## aniline adsorbed on hydroxylated monoclinic HfO2(001), with 7.6 bridging OH per nm², associative (non-dissociative) adsorption at 0.95 nm⁻²
RPA@PBEsol//r2SCAN+rVV10 results
remark: not checked against measurements
adsorption energy, negative when adsorption is favourable: -1.16 eV

## oxygen vacancy (V_O) close to the interface between amorphous Al₂O₃ and amorphous InGaZnO₄, 6.6 Å into the amorphous InGaZnO4 from interface 2, total charge +2, reaction: H in the O vacancy + H on a nearby anion → the vacancy + H2
HSE06 + transition-state theory with a kT/h prefactor results
remark: one path at one site in one model; not checked against measurements
log10(k_rev/s⁻¹) with zero-point energy correction at 125 °C: 5.0
log10(k_rev/s⁻¹) with zero-point energy correction at 400 °C: 8.5

## rhombohedral BaTiO₃, iron at the barium position
r2SCAN meta-GGA results
nearest-neighbor Fe-O distance (charge state +2): 1.82 angstrom
magnitude of the Fe displacement from its lattice site for defect charge +2: 1.33 angstrom
nearest-neighbor Fe-O distance (charge state +1): 1.86 angstrom
magnitude of the Fe displacement from its lattice site for defect charge +1: 1.41 angstrom
nearest-neighbor Fe-O distance (charge state 0): 2.04 angstrom
magnitude of the Fe displacement from its lattice site for defect charge 0: 1.14 angstrom

## the reaction (CH3)3CN* → CH3C(CH2)(CH3)N* + H* on Mo(110)
harmonic transition-state theory on rev-vdW-DF2 results
remark: this method missed its lab check on barriers
base-10 logarithm of the forward reaction rate constant in s⁻¹ at 200 °C: 5.0
base-10 logarithm of the forward reaction rate constant in s⁻¹ at 300 °C: 6.4
base-10 logarithm of the forward reaction rate constant in s⁻¹ at 400 °C: 7.3
log10 of the backward rate constant in site⁻¹ s⁻¹ at 300 °C and unit coverages: 3.7

## hexagonal La₂O₃ [P-3m1], native oxygen interstitial, charge -1, spin 1/2, about C2h symmetry, nucleus: La with 8 O at 2.39 to 2.83 Å, 2.69 Å from the atom with the most spin, mean of 2 alike
PBEsol on HSE06 geometries results
remark: this charge is never the stable one
Voronoi spin population of the atom: -0.002 electrons

## gas-phase reaction SbCl3(NH3) → SbCl3 + NH3
ωB97M-V//PBE0-D3(BJ) results
remark: not checked against measurements
bond strength as the dissociation enthalpy at T = 298 K: 40.2 kJ mol⁻¹
Gibbs free energy of reaction at 298 K and 1 bar: 4 kJ mol⁻¹
Gibbs free energy of reaction at 500 K and 1 bar: -22 kJ mol⁻¹
Gibbs free energy of reaction at 700 K and 1 bar: -47 kJ mol⁻¹

## Σ3 (112)[1-10] symmetric tilt CSL boundary in CsCl-type IrAl with Ir substituted by Cu, 1 solute atom per 0.88 nm²
RPBE results
remark: not checked against measurements
E_seg,min (from a substitutional site in bulk IrAl, negative if bound): -0.47 eV

## gaseous WO(NMe2)⁺, singlet, cation of: (dimethylamido)oxotungsten
B2GP-PLYP-D3(BJ)//ωB97X-D3(BJ) results
remark: a ground state's spin is unsure
relative electronic energy of the triplet (singlet = 0): 0.02 eV

## ZnInGaO4 [R3m], Al on Zn's site, ordered model, charge +1, no free-carrier scattering, 1e20 defects/cm³, 300 K, relaxation-time approximation
r2SCAN + T-matrix and Boltzmann transport results
remark: this method missed its lab check on dopants that give free carriers; the defect's scattering is probably a little low; the real, disordered material conducts heat much less well
cut-off frequency below which phonon modes account for 50% of the lattice heat conduction: 1.6 THz
mean free path below which phonons carry 50% of the heat: 220 nm

## bare Ru(0001), inhibitor layer of isopropanol (bound by iPrOH → C3H7O* + ½ H2), 1.57 nm² cell
r2SCAN+rVV10 results
remark: this method missed its lab check on layers' densities and losses
reaction energy per added molecule from 3.8 to 4.4 per nm²: -0.29 eV

## amorphous In-Ga-Zn-O (In:Ga:Zn = 1:2:1), Zn atom (bonded to 4 O; to 5 O without the defect; 3.16 Å from the defect) at an O vacancy holding one H (charge +1; as H on metal; the missing O was bonded to 1 In and 2 Ga; nearest metals Ga at 1.9 Å, In at 2.0 Å, Ga at 2.9 Å, In at 3.1 Å and Zn at 3.3 Å)
LAK on r2SCAN geometries results
remark: such values missed their lab check; a learned potential made the glass; includes a lasting rearrangement of the glass
⁶⁷Zn quadrupole coupling constant (C_Q): 35.5 MHz

## titanium nitride (TiN) [Fm-3m], titanium diffusion via vacancies, diffusion of the material's own atoms
HSE06 on r2SCAN geometries results
remark: not checked against measurements; a hybrid on so coarse a k-mesh is unreliable in a metal; activation energies built on it missed their lab check
migration energy for three-dimensional diffusion: 3.76 eV

## dissociation of adsorbed SiH into adsorbed H and Si on Cu(111)
r2SCAN+rVV10//rev-vdW-DF2 results
remark: the same calculation in rev-vdW-DF2 missed its lab check
transition-state energy relative to the adsorbed reactant: 0.49 eV

## gas-phase reaction e + WHCl₅ → WHCl₄ + Cl⁺ + 2e
r2SCAN-D4//ωB97X-D3(BJ) results
remark: not checked against measurements
thermodynamic threshold (T = 0 K): 15.46 eV

## Si-terminated IrSi(011) slab (axes b < a < c) carrying adsorbed SiHCH₂CHCH₂
rev-vdW-DF2 results
d_min(C–Ir), adsorbate C to surface Ir: 2.18 angstrom
d_min(C–Si), adsorbate C to surface Si: 1.91 angstrom
d_min(Si–Ir), adsorbate Si to surface Ir: 2.36 angstrom
length of the longest C-C bond within the adsorbed species: 1.53 angstrom
d(C–Si) in the adsorbate: 1.91 angstrom
d(Si–H) in the adsorbate: 1.50 angstrom

## C [Fd-3m], interstitial F, charge +1
HSE06 hybrid DFT results
remark: from a small supercell, whose images affect the defect strongly
separation between the fluorine atom and each of its 2 nearest carbon atoms: 1.32 angstrom
interatomic distance r(F–C) to the 3rd through 4th closest C atoms: 1.89 angstrom

## CoSi₂(111) (bare, Si-Co-Si termination), Si atom (bonded to 3 C and N) of intact adsorbed SiMe3(NMe2), surface coverage 0.91 nm⁻²
PBEsol ΔSCF on r2SCAN+rVV10 geometries results
remark: its lab check passed, but had no case like this; the hole is probably overscreened in this small cell
Si 2p3/2 binding energy (referenced to the Fermi level, calibrated to one measured line): 101.20 eV
XPS chemical shift of Si 2p3/2 from the substrate component: 1.62 eV

## wurtzite AlN [P6₃mc], lithium at the aluminum position, charge state 0, 2 unpaired spins
r2SCAN meta-GGA results
remark: rough, as its electronic state depends on the k-points
off-center displacement of Li: 0.18 angstrom

## hexagonal GaN, ruthenium in an interstitial position, overall spin moment 1 μB when the defect charge is +1, 0 μB when it is 0, metastable arrangement when it is +1
HISS results
remark: one charge is never the lowest (negative U); the spin is unsure; such values missed their lab check
vertical emission energy for radiative capture of an electron by the defect in charge state +1: 0.69 eV
Franck-Condon photoionization energy for electron release from charge 0: 1.81 eV
photon energy of vertical emission on hole capture at charge 0, if radiative: 2.25 eV
vertical photoionisation energy for hole release from charge state +1: 3.37 eV

## aqueous-phase reaction of the F⁻ ion with the hydrogen-terminated Si10 cage that cleaves the SiH(OH)-Si bond at an edge site representing the (100) surface, extra explicit waters: 3, etchant: 1 M, mechanism: associative
ωB97M-V/SMD//B3LYP-D4 results
remark: this method missed its lab check
ΔG of the reactant complex vs. separated reactants (25 °C): 18.5 kJ mol⁻¹
ΔG_TS1 relative to the sum of the isolated reactants (Si–F bond making, T = 25 °C): 44.6 kJ mol⁻¹
G(first intermediate, adduct) − G(separated reactants) at 25 °C: 25.2 kJ mol⁻¹
Gibbs free energy of the second intermediate (bond cleaved, new group on the central atom) relative to the separated reactants at 25 °C: 30.0 kJ mol⁻¹
free energy of the third activated complex (H transfer) relative to the sum of the individual reactant free energies at 25 °C: 42.3 kJ mol⁻¹
free energy of the product complex with respect to the isolated reactants at 25 °C: -41.5 kJ mol⁻¹

## gas-phase reaction Pt(MeCp)Me3 + HF → PtMe3F + MeCpH
PBE0-D3(BJ) results
remark: not checked against measurements; the saddle lies below the separated products; the barrier from the reactants' complex may be much higher
enthalpy of activation at 298 K (one step, relative to separated reactants): 52.2 kJ mol⁻¹
S(TS) − ΣS(separated reactants) at 298 K and 1 bar, one step: -147 J/(mol K)

## titanium silicide (TiSi₂) [Fddd], manganese hopping between interstitial positions, lattice parameters a < b < c
RPBE on r2SCAN geometries results
remark: not checked against measurements
migration energy for three-dimensional diffusion: 0.78 eV
solution energy at the highest saddle point, relative to bulk Mn: 2.74 eV

## non-crystalline Ga-Zn oxide of metal composition Ga:Zn = 1:2, O atom (bonded to 2 Ga; 3.84 Å from the defect) at interstitial H (charge +1; as a hydroxyl; nearest metals Zn at 2.5 Å, Zn at 2.7 Å, Zn at 2.8 Å, Ga at 2.8 Å and Ga at 3.1 Å)
HSE06 on r2SCAN geometries results
remark: such values missed their lab check; a learned potential made the glass; includes a lasting rearrangement of the glass; the sign means little, as η is near 1
oxygen-17 quadrupolar coupling C_Q: -4.95 MHz

## tetragonal (P42/nmc) ZrO₂ co-doped with La on 6.25% and Ti on 3.12% of the cation sites, with compensating vacancies on 1.56% of the O sites, zero stress, one Zr₂₉La₂TiO₆₃ special quasirandom structure (SQS)
DFT (PBEsol) results
remark: the same calculation in r2SCAN+rVV10 missed its lab check
ΔE vs. Pca2_1: -12.9 meV per formula unit